Computed values

1. IrNiSn4 in No. 123: r2SCAN volume 20.7 Å³ per atom